| Crystal | Symmetry | System | Method | Remark | Result |
|---|---|---|---|---|---|
| LaNi2Ga5 | Immm | - | DFT (r2SCAN) | - | magnetic moment 0.00 μB per atom |
| orthorhombic Na₂O₆Si₂Zn | Fdd2 | - | hybrid DFT (HSE06) | - | computed least direct gap 5.92 eV |
| Zr4TiN4 | C2/m | - | DFT (r2SCAN) | - | volume 12.9 Å³ per atom |
| orthorhombic AlMoO₇V | Pnma | - | r2SCAN+U | - | bulk modulus 88 GPa |
| Sm2Cr2C3 | C2/m | - | DFT (r2SCAN) | - | density 7.40 g/cm³; energy above competing phases 10 meV/atom; states at Fermi level 0.49 per eV per atom |
| monoclinic LiO₄Ti₂ | P2/m | - | r2SCAN+U | the magnetic order is undecided | largest atomic moment 0.61 μB; magnetisation 0.00 T; lead of parallel spins over the best other order 0.0 meV per magnetic atom |
| ZnSc2Se4 | Fd-3m | (111) surface | DFT (r2SCAN) | - | surface energy 0.67 J/m² |
| LaAgF4 | P-6 | - | DFT (r2SCAN) | - | volume 14.6 Å³ per atom |
| orthorhombic CoSi₂Tb | Cmcm | - | DFT (r2SCAN) | - | density 7.05 g/cm³; energy above competing phases -9 meV/atom; states at Fermi level 0.44 per eV per atom |
| PdAl | P213 | - | DFT (r2SCAN) | - | bulk modulus 166 GPa |
| rhombohedral BaBi₂Pb₂ | R3̄m | - | r2SCAN+rVV10 | - | magnetic moment 0.00 μB per atom |
| tetragonal Ba₃CaO₁₂Zr₄ | I4mm | - | r2SCAN+rVV10 | - | formation energy -3.63 eV per atom |
| tetragonal AcC₂ | I4/mmm | (110) facet | r2SCAN+rVV10 | - | surface energy 0.79 J/m² |
| rhombohedral YOF | R-3m | - | DFT (r2SCAN) | - | shear modulus 70 GPa; Young's modulus 180 GPa |
| trigonal CaCd₂P₂ | P3̄m1 | - | DFT (r2SCAN) | - | electronic permittivity by r2SCAN 9.89 |
| trigonal Ba₈Nb₇O₂₄ | P3m1 | - | DFT (r2SCAN) | - | density 6.27 g/cm³; energy above competing phases 32 meV/atom; cohesive energy 6.46 eV/atom; states at Fermi level 0.13 per eV per atom |